Computed values

## tetragonal CuHg<sub>2</sub>AlSe<sub>4</sub> (I-4)
r²SCAN+rVV10 results
density: 6.75 g/cm³
energy above competing phases: 7 meV/atom
cohesive energy: 3.01 eV/atom